Si(100)-(2×1):H with one H bonded to each Si of every dimer, band of the B-H stretch of BH bonded to B and Si (one mode per cell) at the reacting site after the step Si-H* + B2H6 → Si-B2H5* + H2, simulation cell of 1.2 nm² | DFT-PBEsol (remark: not checked against measurements; the product may have lower forms) | infrared band strength per cell for out-of-plane polarisation: 6.4 km/mol
amorphous SiO2 surface with 4.1 OH groups per nm², band of the skeletal bend at N bonded to two C and Hf (mixed with the skeletal bend at Hf bonded to two N and two O; one mode per cell) at the reacting site before the step (O)2Hf(NEtMe)2* + H2O → (O)2Hf(NEtMe)(OH)* + HNEtMe (earlier: Hf(NEtMe)4 binds at O-H and loses NEtMe as HNEtMe, then the grafted group loses NEtMe as HNEtMe to another O-H), simulation cell of 1.5 nm² | DFT-PBEsol (remark: not checked against measurements; one small patch, and a learned potential made the glass) | infrared band strength per cell for out-of-plane polarisation: 7.6 km/mol
(0001) face of beta-Si3N4 carrying 6.0 NH2 sites and 6.0 NH sites per nm², band of the N-H stretch of NH bonded to Hf and N (one mode per cell) at the reacting site after the step N-HfCl3* + N2H4 → N-HfCl2(NHNH2)* + HCl (earlier: HfCl4 binds at N-H and loses Cl as HCl), simulation cell of 1.5 nm² | DFT-PBEsol (remark: not checked against measurements; the product may have lower forms) | infrared band strength per cell for out-of-plane polarisation: 0.3 km/mol